According to r2SCAN+rVV10, Cl3IPdRb2 (Amm2, no. 38) has an electron effective mass of 0.86 m_e.

At the r2SCAN+U level, NiNb2O6 (P-1) shows an electron effective mass of 3.10 m_e.

At the r2SCAN meta-GGA level, BaMnPtO6 (P312) shows an electron effective mass of 2.00 m_e.

At the r2SCAN meta-GGA level, KZr(HPO4)(PO4) (P2/c) shows an electron effective mass of 2.20 m_e.

At the r2SCAN+rVV10 level, HgC4N2H4Br2 (C2/m) shows an electron effective mass of 1.80 m_e.

At the r2SCAN meta-GGA level, CuMoO4 (P-1) shows an electron effective mass of 6.30 m_e.

At the r2SCAN+U level, RbTiF4 (Cmcm) shows an electron effective mass of 24.00 m_e.

At the r2SCAN meta-GGA level, N9NbSi2Sr7 (P21/m, no. 11) shows an electron effective mass of 0.71 m_e.